Computed values

- CuAg3Nb4O12 [P1]: PBEsol ΔH_mix relative to CuNbO3 (P21/c) and AgNbO3 (P21/c) 14.81 meV/atom